Task: estimate the MACE-MPA-0 (machine-learned potential) result for Ti2AlCu (P4/mmm).
Answer: lowest q = 0 optical phonon frequency ν_opt (minus sign if imaginary) 151.5 cm^-1

Task: estimate the r2SCAN+D3(BJ) result for Ca2VAsO7 (Cm, #8).
Answer: lowest q = 0 optical phonon frequency ν_opt (minus sign if imaginary) 107.1 cm^-1, average electronic part of the relative permittivity 3.176 and n∞ (orientational average) 1.782

Task: estimate the DFT-PBEsol result for orthorhombic platinum monosilicide (Pnma, #62) (+2% [001] uniaxial strain).
Answer: lowest q = 0 optical phonon frequency ν_opt (minus sign if imaginary) 17.44 cm^-1

Q: What does DFT-PBEsol give for Ge5C (P-6m2)?
A: The lowest q = 0 optical phonon frequency ν_opt (minus sign if imaginary) is 40.65 cm^-1.